{"formula": "WLa3O6Cl3", "sg": "P63/m", "xc": "DFT (r2SCAN)", "net magnetization [μB per atom]": 0.00}
{"formula": "scandium oxysulfide (Sc2O2S)", "sg": "P-3m1", "xc": "hybrid DFT (HSE06)", "theoretical band gap [eV]": 3.19}
{"formula": "AgBaSb (10-12)", "sg": "P63/mmc", "xc": "DFT (r2SCAN)", "ionization potential [eV]": 3.35}
{"formula": "ThSF2", "sg": "Pmmn", "xc": "DFT (r2SCAN)", "area-averaged γ of the equilibrium crystal shape (ECS) [J/m2]": 0.67, "dominant facet family's share of the equilibrium crystal shape (ECS) area [%]": 48, "flatness of the Wulff construction": 1.2, "elongation ratio of the Wulff shape": 1.16, "Wulff shape sphericity Ψ": 0.88, "energy of formation of a 5 nm nanocrystal [eV/atom]": -3.574}
{"formula": "PbCuNb3", "sg": "P4/nmm", "xc": "DFT (r2SCAN)", "V/N [Å³/atom]": 19.4}
{"formula": "AlAsO4", "sg": "I41md", "xc": "r²SCAN+rVV10", "electron density-of-states effective mass [mₑ]": 0.35, "electron effective mass in the lightest direction [mₑ]": 0.33, "maximum directional electron effective mass [mₑ]": 0.37, "CB to CB+1 separation ΔE at the CBM k-point [eV]": 2.89, "hole density-of-states effective mass [mₑ]": 1.40, "minimum eigenvalue of the hole effective-mass tensor [mₑ]": 1.25}
{"formula": "Mo3Ta5HfLa", "sg": "Cmcm", "xc": "DFT (r2SCAN)", "net magnetization [μB per atom]": 0.00}
{"formula": "potassium hexafluorosilicate (K2SiF6)", "sg": "R-3m", "xc": "DFT (r2SCAN)", "D_calc [g cm⁻³]": 2.94, "decomposition energy (negative if stable) [meV atom⁻¹]": -70, "energy of cohesion [eV/atom]": 4.71, "expt.": "K2SiF6 (cubic, Fm-3m): density 2.665 g/cm³ (290 K)"}